First-principles data

PBE0-D3(BJ) on r²SCAN+rVV10 geometries gives the reaction Si-O + HF → Si-F + H-O of one molecule with one Si-O bond in Si28B6P4O75 model of BPSG with three B and two P for every 14 Si (scission of a representative 1.62 Å bond, with 4 O around the attacked silicon and 2 Si subtending 143° at the leaving oxygen) (remark: the same calculation in r2SCAN+rVV10 missed its lab check on reaction energies; the glass is a bond-switching model) a reaction energy (from the free gas and the empty glass, negative if favourable) of 0.13 eV. r²SCAN+rVV10//rev-vdW-DF2 predicts that the conversion of adsorbed CH2CHCHC and adsorbed oxygen into adsorbed CHCHCHC and adsorbed OH on Ru(10-11) (remark: not checked against measurements) has a reaction energy (each species adsorbed separately) of 0.10 eV. RPBE//rev-vdW-DF2 predicts that Ta(NH)Br4(ads) → TaBr4(ads) + NH(ads) on ε-TaN(10-11) (N termination) (remark: this method puts whole depositions too far uphill) has a reaction energy (each species adsorbed separately) of -0.55 eV. RPBE//rev-vdW-DF2 predicts that the surface reaction Rh(CH3CH(CH2)CH3)Cl2(ads) → RhCl2(ads) + CH3CH(CH2)CH3(ads) on RhAl(110) with mixed Al/Rh termination (remark: this method puts whole depositions too far uphill) has a reaction energy (each species adsorbed separately) of -0.11 eV.